* antiperovskite SnSr3O (space group Pm-3m, no. 221), La_{Sr} center: derived from HSE06, and from a hydrogen-like model (on r2SCAN+rVV10's band mass), and from the study of a defect (r2SCAN+rVV10, against HSE06's band edges) formation energy ΔEf of the ionised La impurity at EF = EC 0.13 eV